Calculated properties

MnFe2O4 (P4122), (210) surface by r2SCAN+U → surface energy 1.2 J/m2
BaLaNbVO₆(101̄4) surface (R3̄) by DFT (r2SCAN) → surface energy 1.3 J/m2
LaPtAl(101̄1) surface (P6̄m2) by DFT (r2SCAN) → surface energy 1.0 J/m2
V₃Tc₃MnRu(101̄0) surface (R3̄m) by DFT (r2SCAN) → surface energy 3.1 J/m2
LiCrTc₂O₆(0001) surface (R3) by r2SCAN+U (remark: may be polar) → surface energy 1.4 J/m2
Be₃Zn₃P₄(0 1 2) surface (Pmm2) by DFT-PBEsol → surface energy 0.5 J/m2
C14 Laves phase NbFe2 (P63/mmc), (20-23) surface by DFT (r2SCAN) → surface energy 2.8 J/m2
Mo₃Cr(1 1 8) surface (P4/nmm) by DFT (r2SCAN) → surface energy 3.0 J/m2
V2Fe4BeSi (R-3m), (11-20) surface, no spin by DFT (r2SCAN) → surface energy 3.4 J/m2
arsenolite (As4O6) (Fd-3m), (331) surface by DFT (r2SCAN) → surface energy 0.1 J/m2
TiW₂Co(2 1 0) surface (Fm3̄m) by DFT-PBEsol → surface energy 2.8 J/m2
ZrNb₃Fe₈(2 1 3) surface (I4̄2d) by DFT (r2SCAN) → surface energy 2.7 J/m2
NbMn₂AlC₂(101̄1) surface (P6₃/mmc) by DFT-PBEsol → surface energy 2.2 J/m2
CoF₂ (cobalt difluoride) (Pbcn), (0 0 1)-oriented surface by r2SCAN+rVV10 → surface energy 0.8 J/m2
MoMn (Cmme), (111) surface by DFT (r2SCAN) → surface energy 2.4 J/m2
Th₄Ir₇Cu(112̄0) surface (R3̄m) by DFT (r2SCAN) → surface energy 1.8 J/m2